{"compound": "Hf₀.₅Zr₀.₅O₂:Sr (Pca2₁, 3.12% cation-site substitution, 1.56% of O sites vacant for charge balance)", "system": "polar-phase (111) in-plane lattice, ε∥ = -3%, this phase in its lowest-energy epitaxial orientation, single quasirandom Zr₁₆Hf₁₅SrO₆₃ supercell", "method": "r²SCAN+rVV10", "ECN(O)": 3.3, "d_mean(O), bond length [Å]": 2.116}